Simulation summary

Formula & Symmetry & Method & Result \\
\hline
Ba4Co6F19 & C2 & r²SCAN+U & energy offset ΔE to the next same-spin valence band 0.89 eV; splitting between the highest spin-up and highest spin-down valence states 2.23 eV \\
Sc3Zr8 & C2/m & r²SCAN & atomic volume 23 Å³/atom \\
Mg2NiNb2O8 & C2/c & r²SCAN+U & bulk modulus B_0 157 GPa \\
Cs2Sc2PaS6 & C2/m & r²SCAN+rVV10 & hull distance 9 meV atom⁻¹; atomisation energy per atom 5.22 eV per atom; mass density 4.07 g/cm3; spin-orbit-corrected formation energy per atom -2.007 eV per atom \\
MnSO4 & Cmcm & r²SCAN+U & calculated lowest direct bandgap 5.03 eV \\
Pd2IrS2 & Ibam & r²SCAN & electric field gradient V_zz at S -6.58 ×10²¹ V/m²; (V_xx − V_yy)/V_zz at the S site 0.24; size of the S NMR quadrupolar coupling C_Q 11.0 MHz; highest-frequency S NQR line 5.58 MHz \\
TiWMn2 & Fm-3m & r²SCAN & optical absorption per unit volume of a small spherical particle in water between 400 and 700 nm 6.4 μm²/μm³; optical absorption per unit volume of a small spherical particle in water between 700 and 1350 nm 1.8 μm²/μm³ \\
ScHfNi2Sn2 & P3m1 & r²SCAN & Re ε_r at 633 nm wavelength 9.7; dielectric loss factor ε″ at 633 nm wavelength 23 \\